Crystal  Case  Method  Remark  Effective coordination number in cation layer 1 (counted from the surface, mean of both faces)  Effective coordination number in cation layer 2 (counted from the surface, mean of both faces)
isolated slab with 4 metal-atom layers built from bulk non-polar Pbcn HfO2 in the (110) orientation  planes indexed using lattice constants 4.9, 5.7, 5.2 Å, after adsorption of 2 H2O on each face of the 39 Å² cell  r2SCAN+rVV10  not checked against measurements  5.8  5.9